Computed values

MoSi₂ (space group I4/mmm), Li impurity, Δμi ≤ 0 and vacancy E_f ≥ 0 as the only bounds on the rich limits, no limits from other compounds by r2SCAN meta-GGA (remark: not checked against measurements; may not be converged with the cell's size; this route is in doubt) => equilibrium activation energy of diffusion as an interstitial, from its most stable site (Mo-rich) 5.14 eV, equilibrium activation energy of diffusion as an interstitial, from its most stable site (Si-rich) 4.43 eV
non-crystalline In₂O₃, O atom (bonded to 4 In; to 3 In without the defect; 3.51 Å from the defect) at interstitial H (charge -1; as a hydroxyl; nearest metals In at 2.7 Å, In at 2.9 Å, In at 2.9 Å, In at 3.0 Å and In at 3.2 Å) by r2SCAN meta-GGA (remark: such values missed their lab check; a learned potential made the glass; the structure isn't a minimum in HSE06; it may ionize in a larger cell; metals trap two of the electrons, and in HSE06 such forms are almost never as stable as charge +1; includes a lasting rearrangement of the glass) => quadrupole coupling C_Q of ¹⁷O -3.12 MHz, field-gradient asymmetry η 0.60
zinc-blende GeSi (space group F-43m), Bi on Si's site, ordered model, charge +1, no free-carrier scattering, 1e20 defects/cm³ by r2SCAN + T-matrix and Boltzmann transport (remark: this method missed its lab check on dopants that give free carriers; the real, disordered material conducts heat much less well) => lattice thermal conductivity at 300 K (free paths limited by boundaries to 20 nm) 8.01 W/(m K), lattice thermal conductivity at 300 K (free paths limited by boundaries to 100 nm) 16.2 W/(m K), lattice thermal conductivity at 300 K (free paths limited by boundaries to 1000 nm) 25.1 W/(m K)
CHCHCHCCHCHO adsorbed on the Ir(111) surface by rev-vdW-DF2 => shortest bond from adsorbate C to surface Ir 2.02 Å, shortest bond from adsorbate O to surface Ir 2.11 Å, longest C-C bond length within the adsorbate 1.49 Å, C-O bond length within the adsorbate 1.26 Å